Computed values

PdAs$_{2}$ (Pa$\bar{3}$); r2SCAN+rVV10; theoretical VBM–CBM gap: 0.00 eV
Li2AgAsS4 (I-4); r2SCAN+rVV10; theoretical VBM–CBM gap: 1.81 eV
AlCuTe$_{2}$ (I$\bar{4}$2d); DFT-HSE06; theoretical VBM–CBM gap: 2.26 eV; vs measured: band gap = 2.06 eV
TiBa$_{3}$O$_{5}$ (I4/mcm); DFT-HSE06; theoretical VBM–CBM gap: 4.17 eV
Li$_{2}$NaSF (P6$_{3}$/mmc); DFT-HSE06; theoretical VBM–CBM gap: 4.47 eV
CaMg2AsP (P3m1); DFT-HSE06; theoretical VBM–CBM gap: 2.00 eV
LiNbO3-type ZnSnO3 (R3c); an optimally tuned hybrid with spin-orbit coupling; theoretical VBM–CBM gap: 3.73 eV; vs measured: band gap = 3.4 eV
wurtzite BeSe; DFT-HSE06; theoretical VBM–CBM gap: 4.12 eV; vs measured: BeSe (adamantine, F-43m): band gap = 4.3 eV (300 K)
GaRbTe$_{2}$ (I$\bar{4}$2d); DFT-PBEsol; theoretical VBM–CBM gap: 1.28 eV
Be$_{2}$Zr$_{2}$Sb (R$\bar{3}$m); DFT-r2SCAN; theoretical VBM–CBM gap: 0.00 eV
CaCs$_{2}$F$_{4}$ (I4/mmm); DFT-HSE06; theoretical VBM–CBM gap: 8.19 eV
ZnCu$_{3}$LiSi$_{2}$S$_{7}$ (Cc); an optimally tuned hybrid with spin-orbit coupling; theoretical VBM–CBM gap: 2.07 eV
Al$_{6}$Mg$_{4}$O$_{12}$Te (I$\bar{4}$3m); DFT-HSE06; theoretical VBM–CBM gap: 4.50 eV
GeSi$_{35}$C$_{36}$ (P3m1); DD-r2SCANH with spin-orbit coupling; theoretical VBM–CBM gap: 2.66 eV
Ga$_{4}$SrO$_{7}$ (C2/c); DFT-HSE06; theoretical VBM–CBM gap: 4.36 eV
Lu$_{14}$Si$_{14}$O$_{47}$ (C2/m); DFT-HSE06; theoretical VBM–CBM gap: 5.29 eV